Calculated properties

GLLB-SC gives HfSSe (P3m1, #156) a calculated energy band gap of 1.30 eV.
PET-MAD-S 1.6 (machine-learned potential) gives CuSi4 (Ccce, #68) (remark: doubtful: it relaxed to a cell whose proportions differ from the given one's by over 8%) a formation energy from the elements of 0.43 eV/atom.
DFT (PBEsol) gives ScInAl2N4 (Pm) a formation energy from the elements of -1.10 eV/atom.
DFT (PBE) predicts that Rb4SnO4 (P-1, #2) has a formation energy from the elements of -1.48 eV/atom.